DFT results

- orthorhombic Zn2GeAs4 (#62), (100) slab, outermost layer As, subsurface Zn2GeAs: r2SCAN surface energy 0.56 J/m2
- triclinic ZnGa3ON3 (#1), hydrogen interstitial defect (H_i), in the growth limit that most favours this defect: r²SCAN with HSE06 band edges formation energy with Fermi level at valence band top (charge +1) -0.35 eV, formation energy with Fermi level at valence band top (charge 0) 2.24 eV, formation energy with Fermi level at valence band top (charge -1) 5.07 eV